Formula & Case & Functional & Remark & Result \\
\hline
the aqueous cleavage of the Si-Cl bond of Si(SiH3)3-Cl (a cluster model of silicon after a halogen's etch) by water (helped by NH3) & 3 further explicit waters, etchant at 1 mol/L, associative path & ωB97M-V/C-PCM//B3LYP-D4 & this method missed its lab check & complexation free energy at 25 °C (reactant complex minus separated reactants) 25.4 kJ mol⁻¹; free energy ΔG of the reaction intermediate referenced to infinitely separated reactants (adduct, 25 °C) 17.6 kJ mol⁻¹; Gibbs free energy of the product complex relative to the separated reactants at 25 °C -39.9 kJ mol⁻¹ \\
hydrolytic Si–O scission aided by NH3(aq) in the Si(OSiH3)2(CH3)-OSiH3 cluster representing a low-k SiCOH dielectric & 3 extra explicit H2O, [etchant] = 1 M, associative pathway & PBE0-D3(BJ)/SMD//B3LYP-D4 & this method missed its lab check & complexation free energy at 25 °C (reactant complex minus separated reactants) 31.3 kJ mol⁻¹; activation free energy ΔG‡ from the isolated reactants to TS1 at 25 °C (H transfer with formation of the Si-O bond) 67.4 kJ mol⁻¹; free energy ΔG of the reaction intermediate referenced to infinitely separated reactants (adduct, 25 °C) 58.4 kJ mol⁻¹; ΔG_TS2 relative to the free reactants (Si-O breaking, T = 25 °C) 75.1 kJ mol⁻¹; Gibbs free energy of the product complex relative to the separated reactants at 25 °C 19.8 kJ mol⁻¹ \\
water attack on cluster-modeled SiO2 (SiF3-OSiF3) with Si-O bond rupture in aqueous solution & in neat water with 3 additional explicit waters, associative route & ωB97M-V/C-PCM//B3LYP-D4 & this method missed its lab check & complexation free energy at 25 °C (reactant complex minus separated reactants) 18.9 kJ mol⁻¹; ΔG_TS1 relative to the sum of the isolated reactants (Si–O bond making, T = 25 °C) 24.0 kJ mol⁻¹; ΔG of the first intermediate (adduct) vs. separated reactants at 25 °C 0.7 kJ mol⁻¹; Gibbs free energy change from the separated reactants to the second intermediate, an adduct, at 25 °C 8.4 kJ mol⁻¹; ΔG‡ for Si-O cleavage with H transfer via TS3 measured from the separated reactants at 25 °C 25.3 kJ mol⁻¹; Gibbs free energy of the product complex relative to the separated reactants at 25 °C 16.7 kJ mol⁻¹ \\
acidic In–N hydrolysis (cluster: InCl2(H2O)-NH2, model for: InN, etchant: aq. H3O⁺) & explicit solvation by 3 extra waters, 1 molar etchant, hydrolytic mechanism & ωB97M-V/C-PCM//B3LYP-D4 & this method missed its lab check; includes the metal's uptake of water; the metal may hold too few waters & complexation free energy at 25 °C (reactant complex minus separated reactants) -51.0 kJ mol⁻¹; Gibbs energy of the transition state relative to the separated reactants (In-N breaks and H transfer, 25 °C) 20.2 kJ/mol; Gibbs free energy of the product complex relative to the separated reactants at 25 °C -22.3 kJ mol⁻¹ \\
aqueous cleavage of the Si-O bond of Si(OH)2-O in the ring Si(OH)2O(Si(OH)2O)3 (a cluster model of SiO2) by water & in neat water with 3 additional explicit waters, associative route & LC-ωPBE-D3(BJ)/SMD//B3LYP-D4 & this method missed its lab check & complexation free energy at 25 °C (reactant complex minus separated reactants) -9.6 kJ mol⁻¹; ΔG_TS1 relative to the sum of the isolated reactants (Si–O bond making, T = 25 °C) 44.3 kJ mol⁻¹; ΔG of the first intermediate (adduct) vs. separated reactants at 25 °C 36.6 kJ mol⁻¹; Gibbs free energy change from the separated reactants to the second intermediate, an adduct, at 25 °C 69.1 kJ mol⁻¹; ΔG(TS3, H transfer) vs. separated reactants at 25 °C 71.2 kJ mol⁻¹; Gibbs energy ΔG at 25 °C of the third intermediate (an adduct) referenced to infinitely separated reactants 63.0 kJ mol⁻¹ \\
aqueous cleavage of the Ge-O bond of GeH(GeH3)2-OH (a cluster model of germanium) by HF2⁻ & 3 extra explicit H2O, [etchant] = 1 M, associative pathway & LC-ωPBE-D3(BJ)/SMD//B3LYP-D4 & this method missed its lab check & complexation free energy at 25 °C (reactant complex minus separated reactants) 22.4 kJ mol⁻¹; first transition-state Gibbs energy referenced to infinitely separated reactants (germanium–fluorine bond formation and 2 hydrogen transfers, 25 °C) 44.8 kJ mol⁻¹; ΔG of the first intermediate (adduct) vs. separated reactants at 25 °C 41.3 kJ mol⁻¹; free energy of the second transition state (2 hydrogen transfers) with respect to the isolated reactants at 25 °C 50.5 kJ mol⁻¹; Gibbs free energy change from the separated reactants to the second intermediate, an adduct, at 25 °C 27.8 kJ mol⁻¹; Gibbs free energy of the product complex relative to the separated reactants at 25 °C 16.3 kJ mol⁻¹ \\
the aqueous oxidation of the Si-Si bond of Si(OH)-Si at a corner of a ten-atom cage cut from silicon and capped with H, as on a (111) face (a cluster model of silicon) by HO2⁻ & 3 further explicit waters, etchant at 1 mol/L, multistep oxidation & ωB97M-V/SMD//B3LYP-D4 & this method missed its lab check & complexation free energy at 25 °C (reactant complex minus separated reactants) -9.9 kJ mol⁻¹; ΔG_TS1 relative to the sum of the isolated reactants (Si–O bond making, T = 25 °C) 26.2 kJ mol⁻¹; free energy ΔG of the reaction intermediate referenced to infinitely separated reactants (adduct, 25 °C) -0.5 kJ mol⁻¹; free energy of the second transition state (Si–O bond forming, Si–Si and O–O bonds breaking, hydrogen transfer) with respect to the isolated reactants at 25 °C 16.9 kJ mol⁻¹; Gibbs free energy of the product complex relative to the separated reactants at 25 °C -511.9 kJ mol⁻¹ \\
wet-etch reaction in which HF in water breaks the Si-Si bond of silicon modeled as a Si(OH)3-SiH3 cluster & 1 further explicit water, etchant at 1 mol/L, associative path & PBE0-D3(BJ)/SMD//B3LYP-D4 & this method missed its lab check & complexation free energy at 25 °C (reactant complex minus separated reactants) 15.3 kJ mol⁻¹; first transition-state Gibbs energy referenced to infinitely separated reactants (silicon–fluorine bond formation and 2 hydrogen transfers, 25 °C) 79.6 kJ mol⁻¹; free energy ΔG of the reaction intermediate referenced to infinitely separated reactants (adduct, 25 °C) 21.8 kJ mol⁻¹; Gibbs free energy of TS2 (Si–Si cleavage and H transfer) relative to the separated reactants at 25 °C 99.6 kJ mol⁻¹; Gibbs free energy of the product complex relative to the separated reactants at 25 °C -95.8 kJ mol⁻¹ \\
aqueous cleavage of the Ge-S bond of Ge(OH)3-SGeH3 (a cluster model of sulfur-passivated germanium) by F⁻ & 3 extra explicit H2O, [etchant] = 1 M, associative pathway & ωB97M-V/SMD//B3LYP-D4 & this method missed its lab check & complexation free energy at 25 °C (reactant complex minus separated reactants) 18.5 kJ mol⁻¹; ΔG_TS1 relative to the sum of the isolated reactants (Ge–F bond making, T = 25 °C) 36.3 kJ mol⁻¹; free energy ΔG of the reaction intermediate referenced to infinitely separated reactants (adduct, 25 °C) 17.3 kJ mol⁻¹; ΔG_TS2 relative to the free reactants (Ge-S breaking, T = 25 °C) 46.9 kJ mol⁻¹; Gibbs free energy of the product complex relative to the separated reactants at 25 °C 38.7 kJ mol⁻¹ \\
wet-etch step in which aqueous HF2⁻ breaks the B-O bond of the B2O3 cluster model B(OH)2-OB(OH)2 & 3 extra explicit H2O, [etchant] = 1 M, associative pathway & LC-ωPBE-D3(BJ)/SMD//B3LYP-D4 & this method missed its lab check & complexation free energy at 25 °C (reactant complex minus separated reactants) 13.0 kJ mol⁻¹; activation free energy ΔG‡ from the isolated reactants to TS1 at 25 °C (H transfer with formation of the B-F bond) 52.4 kJ mol⁻¹; free energy ΔG of the reaction intermediate referenced to infinitely separated reactants (adduct, 25 °C) 14.3 kJ mol⁻¹; free-energy change from the separated reactants to the second transition state (B–O bond scission accompanied by hydrogen transfer) at 25 °C 49.0 kJ mol⁻¹; Gibbs free energy of the product complex relative to the separated reactants at 25 °C -2.9 kJ mol⁻¹ \\
aqueous cleavage of the Si-N bond of Si(SiH3)(NH2)2-NHSiH3 (a cluster model of silicon-rich nitride) by HF & 3 extra explicit H2O, [etchant] = 1 M, associative pathway & ωB97M-V/C-PCM//B3LYP-D4 & this method missed its lab check & complexation free energy at 25 °C (reactant complex minus separated reactants) 12.8 kJ mol⁻¹; ΔG of the first intermediate (adduct) vs. separated reactants at 25 °C -38.1 kJ mol⁻¹; Gibbs free energy change from the separated reactants to the second intermediate, an adduct, at 25 °C 8.0 kJ mol⁻¹; Gibbs energy ΔG of transition state 3 (silicon–oxygen bond formation) at 25 °C with respect to the reactants at infinite separation 32.1 kJ mol⁻¹; Gibbs energy ΔG at 25 °C of the third intermediate (an adduct) referenced to infinitely separated reactants -40.1 kJ mol⁻¹; ΔG(INT4) vs. separated reactants (adduct, 25 °C) -3.0 kJ mol⁻¹ \\
wet-etch reaction in which HF in water breaks the Si-Si bond of silicon modeled as a Si(SiH3)2(OH)-SiH3 cluster & 6 extra explicit H2O, [etchant] = 1 M, associative pathway & r2SCAN-D4/SMD//B3LYP-D4 & this method missed its lab check & complexation free energy at 25 °C (reactant complex minus separated reactants) 19.4 kJ mol⁻¹; ΔG_TS1 relative to the sum of the isolated reactants (Si–F bond making, T = 25 °C) 54.4 kJ mol⁻¹; ΔG of the first intermediate (adduct) vs. separated reactants at 25 °C 47.6 kJ mol⁻¹; free energy of the Si–Si cleavage transition state TS2 at 25 °C relative to the reactants at infinite separation 93.6 kJ mol⁻¹; second-intermediate free energy referenced to the free reactants (bond broken, entering group bonded to the centre, 25 °C) 76.8 kJ mol⁻¹; Gibbs free energy of the product complex relative to the separated reactants at 25 °C -67.8 kJ mol⁻¹ \\
aqueous cleavage of the Ge-O bond of GeF3-OSiH3 (a cluster model of SiGe's oxide) by H2O2 (keeping its O-O bond) & 3 extra explicit H2O, [etchant] = 1 M, associative pathway & r2SCAN-D4/SMD//B3LYP-D4 & this method missed its lab check & complexation free energy at 25 °C (reactant complex minus separated reactants) 30.6 kJ mol⁻¹; ΔG of the first intermediate (adduct) vs. separated reactants at 25 °C -26.3 kJ mol⁻¹; G(TS2) − ΣG(isolated reactants) for the Ge–O bond-forming step at 25 °C -14.6 kJ mol⁻¹; Gibbs free energy change from the separated reactants to the second intermediate, an adduct, at 25 °C -37.5 kJ mol⁻¹; Gibbs energy ΔG at 25 °C of the third intermediate (an adduct) referenced to infinitely separated reactants -35.7 kJ mol⁻¹; TS4 Gibbs energy ΔG referenced to the separate reactants at 25 °C (Ge–O bond rupture) -3.9 kJ mol⁻¹ \\
the aqueous cleavage of the B-O bond of [B(OH)F2-OSiH3]⁻ (a cluster model of borosilicate glass) by HF & 3 further explicit waters, etchant at 1 mol/L, dissociative path & LC-ωPBE-D3(BJ)/SMD//B3LYP-D4 & this method missed its lab check & complexation free energy at 25 °C (reactant complex minus separated reactants) 16.2 kJ mol⁻¹; Gibbs energy of the first transition state relative to the separated reactants (B-O breaks and H transfer, 25 °C) 78.4 kJ/mol; relative Gibbs free energy of the intermediate at 25 °C (bond broken and not replaced, separated reactants = 0) 72.5 kJ mol⁻¹; Gibbs free energy of the product complex relative to the separated reactants at 25 °C 6.0 kJ mol⁻¹ \\
aqueous cleavage of the Si-Si bond of SiH2(OH)-SiH2PH2 (a cluster model of phosphorus-doped silicon) by HF2⁻ & 3 extra explicit H2O, [etchant] = 1 M, associative pathway & LC-ωPBE-D3(BJ)/SMD//B3LYP-D4 & this method missed its lab check & complexation free energy at 25 °C (reactant complex minus separated reactants) 23.5 kJ mol⁻¹; first transition-state Gibbs energy referenced to infinitely separated reactants (silicon–fluorine bond formation and 2 hydrogen transfers, 25 °C) 63.3 kJ mol⁻¹; ΔG of the first intermediate (adduct) vs. separated reactants at 25 °C 38.8 kJ mol⁻¹; Gibbs free energy of TS2 (Si–Si cleavage and H transfer) relative to the separated reactants at 25 °C 88.0 kJ mol⁻¹; second-intermediate free energy referenced to the free reactants (bond broken, entering group bonded to the centre, 25 °C) 73.8 kJ mol⁻¹; Gibbs free energy of the product complex relative to the separated reactants at 25 °C -87.3 kJ mol⁻¹ \\
the aqueous cleavage of the Si-F bond of Si(OH)2F-F by water (helped by HF) & 3 further explicit waters, etchant at 1 mol/L, associative path & ωB97M-V/C-PCM//B3LYP-D4 & this method missed its lab check & complexation free energy at 25 °C (reactant complex minus separated reactants) 17.1 kJ mol⁻¹; activation free energy ΔG‡ from the isolated reactants to TS1 at 25 °C (H transfer with formation of the Si-O bond) 38.5 kJ mol⁻¹; free energy ΔG of the reaction intermediate referenced to infinitely separated reactants (adduct, 25 °C) 31.0 kJ mol⁻¹; Gibbs energy change from the separated reactants to transition state 2 (Si–F bond scission accompanied by 4 hydrogen transfers) at 25 °C 70.5 kJ mol⁻¹; Gibbs free energy of the product complex relative to the separated reactants at 25 °C 46.0 kJ mol⁻¹ \\